Computed values

Calculations on antiparallel bilayer CaBr₂ (CdI₂ structure) in AbC AcB stacking (stacking written from the bottom layer up, anion sites capitalized) with HSE06 on r²SCAN+rVV10 geometries (remark: not checked against measurements) yield a mean electrostatic potential at the upper layer's atoms minus the lower's of -36.0 mV.
With rev-vdW-DF2 with spin-orbit coupling, we obtain for a parallel bilayer of GaSe-type InTe in AbbA BccB stacking (sites lettered from the bottom, anions in capitals) (remark: not checked against measurements) a mean electrostatic potential at the upper layer's atoms minus the lower's of -45.2 mV.
With rev-vdW-DF2 with spin-orbit coupling, we obtain for a parallel bilayer of GaS in AbbA BccB stacking (under a vertical pressure of 1 GPa, sites lettered from the bottom, anions in capitals) (remark: not checked against measurements) a mean electrostatic potential at the upper layer's atoms minus the lower's of -23.2 mV.
Calculations on bilayer GaSe (parallel, AbbA BccB stacking) (biaxially strained by +4%, stacking written from the bottom layer up, anion sites capitalized) with rev-vdW-DF2 with spin-orbit coupling (remark: not checked against measurements) yield a mean electrostatic potential at the upper layer's atoms minus the lower's of -15.2 mV.